Simulation summary

| crystal | space group | case | functional | volume [Å³ per atom] |
|---|---|---|---|---|
| Ta2InSe2S2 | Cc, monoclinic | Cc site ordering, fraction of unlike pairs = 57% | PET-OMat-S (machine-learned potential) | 24.1 |